First-principles data

* SrCa₇Pd₂ [Fm3̄m, cubic], compare: unasked: BEEF-vdW BEEF-vdW formation energy -0.314 eV atom⁻¹, BEEF-vdW ensemble spread in E_form 0.113 eV atom⁻¹
* SrSn₄ [Cmcm, orthorhombic], compare: mixture: BEEF-vdW BEEF-vdW formation energy -0.303 eV atom⁻¹, BEEF-vdW ensemble spread in E_form 0.082 eV atom⁻¹, uncertainty in the energy above the competing-phase mixture 75 meV atom⁻¹, ensemble fraction with E < E(competing-phase mixture) 51 %
* Ti₂GeSi₃ [C2, monoclinic], compare: mixture: BEEF-vdW BEEF-vdW formation energy -0.466 eV atom⁻¹, BEEF-vdW ensemble spread in E_form 0.217 eV atom⁻¹, uncertainty in the energy above the competing-phase mixture 55 meV atom⁻¹, ensemble fraction with E < E(competing-phase mixture) 18 %
* Zr₄RuOsSi₄ [Cm, monoclinic], compare: unasked: BEEF-vdW BEEF-vdW formation energy -0.872 eV atom⁻¹, BEEF-vdW ensemble spread in E_form 0.138 eV atom⁻¹